Simulation summary

With DFT-r2SCAN, we obtain for Hf2CN (R-3m, no. 166) a r2SCAN electron-phonon resistivity at 300 K in the lowest-resistivity direction of 10.61 μΩ-cm, a ρ_max/ρ_min over crystal directions in r2SCAN of 1.1, a phonon contribution to the resistivity at 77 K (Ziman formula, r2SCAN meta-GGA) of 1.08 μΩ-cm, a temperature coefficient of resistivity (TCR) due to electron-phonon scattering at 300 K, calculated with r2SCAN of 0.46 % per K, an electron transport lifetime τtr at 300 K (Drude model, r2SCAN) of 9.3 fs and a ħω_p (r²SCAN) of 6.95 eV.

Calculations on TaBeB (P-6m2, no. 187) with DFT-r2SCAN yield a r2SCAN electron-phonon resistivity at 300 K in the lowest-resistivity direction of 13.49 μΩ-cm, a ρ_max/ρ_min over crystal directions in r2SCAN of 1.21, a phonon contribution to the resistivity at 77 K (Ziman formula, r2SCAN meta-GGA) of 1.63 μΩ-cm, a relative temperature coefficient of the electron-phonon resistivity, d(ln ρ)/dT, at 300 K of 0.47 % per K, an electron transport lifetime τtr at 300 K (Drude model, r2SCAN) of 111.6 fs and a ħω_p (r²SCAN) of 1.70 eV.

Calculations on HfGeTe (P4/nmm) with DFT-r2SCAN yield a r2SCAN electron-phonon resistivity at 300 K in the lowest-resistivity direction of 19.87 μΩ-cm, a ρ_max/ρ_min over crystal directions in r2SCAN of 5.67, a phonon contribution to the resistivity at 77 K (Ziman formula, r2SCAN meta-GGA) of 4.38 μΩ-cm, a temperature coefficient of resistivity (TCR) due to electron-phonon scattering at 300 K, calculated with r2SCAN of 0.359 % per K, an electron transport lifetime τtr at 300 K (Drude model, r2SCAN) of 22.8 fs and a ħω_p (r²SCAN) of 2.80 eV.

With DFT-r2SCAN, we obtain for beta-ZrSi (Cmcm) a r2SCAN electron-phonon resistivity at 300 K in the lowest-resistivity direction of 11.42 μΩ-cm, a ρ_max/ρ_min over crystal directions in r2SCAN of 1.31, a phonon contribution to the resistivity at 77 K (Ziman formula, r2SCAN meta-GGA) of 1.29 μΩ-cm, a relative temperature coefficient of the electron-phonon resistivity, d(ln ρ)/dT, at 300 K of 0.40 % per K, an electron transport lifetime τtr at 300 K (Drude model, r2SCAN) of 27.1 fs and a ħω_p (r²SCAN) of 3.67 eV.

Calculations on NaAg2 (Fd-3m, no. 227) with DFT-r2SCAN yield a r2SCAN electron-phonon resistivity at 300 K in the lowest-resistivity direction of 6.08 μΩ-cm, a ρ_max/ρ_min over crystal directions in r2SCAN of 1, a phonon contribution to the resistivity at 77 K (Ziman formula, r2SCAN meta-GGA) of 1.27 μΩ-cm, a temperature coefficient of resistivity (TCR) due to electron-phonon scattering at 300 K, calculated with r2SCAN of 0.344 % per K, an electron transport lifetime τtr at 300 K (Drude model, r2SCAN) of 21.6 fs and a ħω_p (r²SCAN) of 6.11 eV.

With DFT-r2SCAN, we obtain for YbCd (Pm-3m, no. 221) a r2SCAN electron-phonon resistivity at 300 K in the lowest-resistivity direction of 11.77 μΩ-cm, a ρ_max/ρ_min over crystal directions in r2SCAN of 1, a phonon contribution to the resistivity at 77 K (Ziman formula, r2SCAN meta-GGA) of 2.58 μΩ-cm, a temperature coefficient of resistivity (TCR) due to electron-phonon scattering at 300 K, calculated with r2SCAN of 0.341 % per K, an electron transport lifetime τtr at 300 K (Drude model, r2SCAN) of 19.5 fs and a ħω_p (r²SCAN) of 4.61 eV.

With DFT-r2SCAN, we obtain for Ni4Be3Si (Im-3m, no. 229) a r2SCAN electron-phonon resistivity at 300 K in the lowest-resistivity direction of 13.15 μΩ-cm, a ρ_max/ρ_min over crystal directions in r2SCAN of 1, a phonon contribution to the resistivity at 77 K (Ziman formula, r2SCAN meta-GGA) of 1.71 μΩ-cm, a temperature coefficient of resistivity (TCR) due to electron-phonon scattering at 300 K, calculated with r2SCAN of 0.39 % per K, an electron transport lifetime τtr at 300 K (Drude model, r2SCAN) of 10.3 fs and a ħω_p (r²SCAN) of 6.01 eV.

Calculations on NaOs2P2 (I4/mmm, no. 139) with DFT-r2SCAN yield a r2SCAN electron-phonon resistivity at 300 K in the lowest-resistivity direction of 31.40 μΩ-cm.

With DFT-r2SCAN, we obtain for ThSn (Fm-3m, no. 225) a r2SCAN electron-phonon resistivity at 300 K in the lowest-resistivity direction of 35.67 μΩ-cm, a ρ_max/ρ_min over crystal directions in r2SCAN of 1, a phonon contribution to the resistivity at 77 K (Ziman formula, r2SCAN meta-GGA) of 6.75 μΩ-cm, a temperature coefficient of resistivity (TCR) due to electron-phonon scattering at 300 K, calculated with r2SCAN of 0.349 % per K, an electron transport lifetime τtr at 300 K (Drude model, r2SCAN) of 45.9 fs and a ħω_p (r²SCAN) of 1.73 eV.

Calculations on LuScS2 (R-3m, no. 166) with DFT-r2SCAN yield a r2SCAN electron-phonon resistivity at 300 K in the lowest-resistivity direction of 35.08 μΩ-cm, a ρ_max/ρ_min over crystal directions in r2SCAN of 1.05, a phonon contribution to the resistivity at 77 K (Ziman formula, r2SCAN meta-GGA) of 6.88 μΩ-cm, a temperature coefficient of resistivity (TCR) due to electron-phonon scattering at 300 K, calculated with r2SCAN of 0.35 % per K, an electron transport lifetime τtr at 300 K (Drude model, r2SCAN) of 3.2 fs and a ħω_p (r²SCAN) of 6.54 eV.

With DFT-r2SCAN, we obtain for Li5Ga4 (P-3m1, no. 164) a r2SCAN electron-phonon resistivity at 300 K in the lowest-resistivity direction of 12.66 μΩ-cm, a ρ_max/ρ_min over crystal directions in r2SCAN of 1.04, a phonon contribution to the resistivity at 77 K (Ziman formula, r2SCAN meta-GGA) of 1.80 μΩ-cm, a temperature coefficient of resistivity (TCR) due to electron-phonon scattering at 300 K, calculated with r2SCAN of 0.38 % per K, an electron transport lifetime τtr at 300 K (Drude model, r2SCAN) of 16.1 fs and a ħω_p (r²SCAN) of 4.85 eV.

Calculations on Ac2GeBr (R-3m) with DFT-r2SCAN yield a r2SCAN electron-phonon resistivity at 300 K in the lowest-resistivity direction of 43.41 μΩ-cm, a ρ_max/ρ_min over crystal directions in r2SCAN of 1.09, a phonon contribution to the resistivity at 77 K (Ziman formula, r2SCAN meta-GGA) of 9.63 μΩ-cm, a temperature coefficient of resistivity (TCR) due to electron-phonon scattering at 300 K, calculated with r2SCAN of 0.34 % per K, an electron transport lifetime τtr at 300 K (Drude model, r2SCAN) of 8.6 fs and a ħω_p (r²SCAN) of 3.57 eV.

Calculations on half-Heusler MgCuBi with DFT-r2SCAN yield a r2SCAN electron-phonon resistivity at 300 K in the lowest-resistivity direction of 17.68 μΩ-cm, a ρ_max/ρ_min over crystal directions in r2SCAN of 1, a phonon contribution to the resistivity at 77 K (Ziman formula, r2SCAN meta-GGA) of 3.43 μΩ-cm, a temperature coefficient of resistivity (TCR) due to electron-phonon scattering at 300 K, calculated with r2SCAN of 0.35 % per K, an electron transport lifetime τtr at 300 K (Drude model, r2SCAN) of 25.5 fs and a ħω_p (r²SCAN) of 3.29 eV.

Calculations on perovskite LiNiH3 with DFT-r2SCAN yield a r2SCAN electron-phonon resistivity at 300 K in the lowest-resistivity direction of 3.60 μΩ-cm.

Calculations on Li2PdSn (F-43m, no. 216) with DFT-r2SCAN yield a r2SCAN electron-phonon resistivity at 300 K in the lowest-resistivity direction of 8.32 μΩ-cm, a ρ_max/ρ_min over crystal directions in r2SCAN of 1, a phonon contribution to the resistivity at 77 K (Ziman formula, r2SCAN meta-GGA) of 1.45 μΩ-cm, a temperature coefficient of resistivity (TCR) due to electron-phonon scattering at 300 K, calculated with r2SCAN of 0.37 % per K, an electron transport lifetime τtr at 300 K (Drude model, r2SCAN) of 10.9 fs and a ħω_p (r²SCAN) of 7.33 eV.

With DFT-r2SCAN, we obtain for perovskite CaNiH3 a r2SCAN electron-phonon resistivity at 300 K in the lowest-resistivity direction of 2.64 μΩ-cm, a ρ_max/ρ_min over crystal directions in r2SCAN of 1, a phonon contribution to the resistivity at 77 K (Ziman formula, r2SCAN meta-GGA) of 0.13 μΩ-cm, a relative temperature coefficient of the electron-phonon resistivity, d(ln ρ)/dT, at 300 K of 0.80 % per K, an electron transport lifetime τtr at 300 K (Drude model, r2SCAN) of 67.9 fs and a ħω_p (r²SCAN) of 5.23 eV.